First-principles data

[r²SCAN+rVV10] W ad-cluster of 6 atoms on Rh(111), most stable configuration found, no reaction with the surface (remark: this method missed its lab check; a larger cell may hold a lower, longer shape; rests on an intact structure that is metastable against reacting with the surface; the program warned about an electronic state; the slab's magnetism may be an artefact): dissociation energy for loss of one atom as an isolated adatom = 0.77 eV